Simulation summary

| Formula | Space group | Functional | Root-mean-square Fermi velocity [10⁵ m/s] | Plasma frequency along a [eV] | Plasma frequency along b [eV] | Plasma frequency along c [eV] |
|---|---|---|---|---|---|---|
| YAgSi | P-62m | DFT (r2SCAN) | 3.15 | 0.99 | 0.99 | 1.79 |